Simulation summary

Crystal & Space group & Theory & Density of states within about 0.4 eV of the Fermi level [states/eV per atom] \\
\hline
HfTi3Ni3Si5 & Pm & HSE06 hybrid DFT & 0.467 \\